Simulation summary

RPBE//r2SCAN+rVV10 predicts that the ligand transfer F* + HI → I* + HF, which hands I to a top Al atom (originally bonded to 2 O and 2 F) on amorphous Al2O3 with 7.2 F/nm² (simulation cell with a 1.11 nm² cross-section parallel to the surface) (remark: not checked against measurements; one patch of a glass that a learned potential made; the surface is metastable, as it has a lower form) has a binding energy of the reactant on the surface before reaction (negative if bound) of -0.15 eV, an energy change of reaction, separated reactants to products after desorption of 0.46 eV, an energy of reaction from the isolated reactants to the adsorbed products, without desorption of 0.40 eV and a desorption energy of the product molecule of 0.05 eV.